{"formula": "Pt2Ge3", "sg": "Pnma, #62", "xc": "DFT (r2SCAN)", "density [g/cm³]": 11.47, "energy above competing phases [meV/atom]": -26, "cohesive energy [eV/atom]": 5.01, "states at Fermi level [per eV per atom]": 0.21}
{"formula": "Ca2PtCuP2", "sg": "P-6m2, #187", "xc": "r²SCAN+rVV10", "density [g/cm³]": 5.83, "energy above competing phases [meV/atom]": 20, "cohesive energy [eV/atom]": 4.74, "states at Fermi level [per eV per atom]": 0.24}